Computed values

Calculations on ZrC2N4 (C2/c) with r2SCAN+rVV10 yield a magnetic moment of 0.00 μ_B/atom. With HSE06 hybrid DFT, we obtain for Rh3B7O13Br (F-43c) a calculated bandgap energy of 3.09 eV. With r2SCAN meta-GGA, we obtain for LiSnPS (Pca2_1) a ρ of 3.36 g/cm³, an energy above the convex hull of competing phases of 33 meV/atom and a cohesive energy per atom of 3.46 eV/atom. With r2SCAN+U, we obtain for Ti2WO6 (Pnnm) an E_f of -2.85 eV/atom.